Computed values

r²SCAN run on trigonal TiV3Al2C2 in P3m1 finished: crystal density = 4.72 g/cm3, energy relative to competing phases = 5 meV/atom, cohesion energy = 5.77 eV/atom, DOS at the Fermi level = 0.52 per eV per atom